First-principles data

a thermal average over PBEsol's bands (fitted to HSE06's) run on hexagonal Li3Sb in P63/mmc, carriers: electrons finished: HSE06 conductivity effective mass of electrons = 0.291 m_e
r²SCAN run on Y2SiSe in I41/amd, #141 finished: phonon mean-free-path at a normalised accumulated thermal conductivity of 0.5 at 300 K (Peierls–Boltzmann equation, r²SCAN) = 62.3 nm, four-phonon (4ph) share of scattering among the phonons responsible for heat transport at 300 K from the Peierls–Boltzmann equation in r2SCAN = 10.8 %
r2SCAN+rVV10 run on In2S in R-3m, #166 finished: rigidity modulus = 15 GPa, Young's modulus of elasticity = 40 GPa
Meep, on r2SCAN run on MnCo2Al4 in R-3m finished: extinction ratio of the wire grid at 365 nm = 28.3 dB, transmission of the wire grid at 365 nm = 65 %
r²SCAN run on ZnCu2SiTe3S in P1, #1, (010) face finished: surface energy γ = 0.38 J/m2
phonons alone in r2SCAN, at 300 K run on Ni3Sc2P4 in P-4m2, #115 finished: r2SCAN electron mean free path at 300 K = 6.7 nm
r2SCAN+U run on Ni2MgF6 in P42/mnm, #136, temperature: 300, grain: 20 (remark: without scattering by spins) finished: maximum directional κL at 300 K from the r2SCAN+U phonon Boltzmann transport equation = 17.60 W m-1 K-1, κl,avg (300 K, isotopically pure, BTE, r²SCAN+U) = 14.49 W m-1 K-1, lattice thermal conductivity along the a axis at 300 K from the Boltzmann transport equation with r2SCAN+U = 12.61 W m-1 K-1, lattice thermal conductivity along the b axis at 300 K (BTE, r2SCAN+U) = 12.61 W m-1 K-1, phonon thermal conductivity in the c direction at 300 K from the BTE with r2SCAN+U force constants = 17.60 W m-1 K-1
GGA-PBEsol run on TaSr3As3O in Pnma, #62, temperature: 300 finished: phonon thermal conductivity κph in the best heat-conducting direction at 300 K (Boltzmann transport, PBEsol functional) = 3.92 W m-1 K-1, average κL at 300 K without isotope scattering (PBEsol, phonon BTE) = 3.11 W m-1 K-1, τ_4ph⁻¹/τ_tot⁻¹ of heat-carrying modes (300 K, BTE, PBEsol) = 6.7 %, Λ50 (PBEsol phonon BTE, 300 K) = 30.2 nm, κL along a at 300 K (PBEsol, phonon BTE) = 3.92 W m-1 K-1, BTE-calculated LTC parallel to the b axis at 300 K using the PBEsol functional = 3.67 W m-1 K-1